## Cs$_{2}$KH$_{6}$N$_{3}$ (Cm)
LDA results
remark: doubtful: it includes the strain energy of another functional's geometry
mixing enthalpy with respect to Cm CsH$_{2}$N and Cm KH$_{2}$N: 2.020 meV atom⁻¹